Calculated properties

IOF (space group P2_12_12_1, orthorhombic) / r2SCAN+rVV10 / net magnetization 0.00 μ_B/atom
K2LiAlF6 (space group P63mc) / r2SCAN0 / net magnetization 0.00 μ_B/atom